Computed values

[CCSD(T)//ωB97X-D3(BJ)] gas-phase ion-pair formation e⁻ + LaMeCl2 → LaMeCl⁺ + Cl⁻ + e⁻ (remark: not checked against measurements): thermochemical onset at 0 K = 7.34 eV